{"formula": "reaction TiCpCl3* + SiI3* → TiCpCl2* + SiClI3* on Si-terminated C54-TiSi2(111)", "xc": "harmonic transition-state theory on RPBE//rev-vdW-DF2", "remark": "DFT didn't follow the whole path; further bonds break past the saddle", "log10 of the forward rate coefficient in s⁻¹ per surface site at 200 °C, for unit coverages of the reactants": -5.5, "log10 of the forward rate coefficient in s⁻¹ per surface site at 300 °C, for unit coverages of the reactants": -2.6, "log10 of the forward rate coefficient in s⁻¹ per surface site at 400 °C, for unit coverages of the reactants": -0.4, "log10 of the reverse reaction rate per site in s⁻¹ at unit coverages and 300 °C": 6.2}
{"formula": "decomposition of chemisorbed or physisorbed CH₃N(CH₂)CH₂CH₂N(CH₃)CH₃ to surface-bound CH₃N(CH₂)CH₂CHN(CH₃)CH₃ and H on Co/Si-terminated CoSi(100)", "xc": "harmonic transition-state theory on RPBE//rev-vdW-DF2", "log₁₀ of the forward rate constant kf (s⁻¹) at 200 °C": 5.6, "log₁₀ of the forward rate constant kf (s⁻¹) at 300 °C": 7.2, "log₁₀ of the forward rate constant kf (s⁻¹) at 400 °C": 8.4, "log10 of the reverse reaction rate per site in s⁻¹ at unit coverages and 300 °C": 9.1}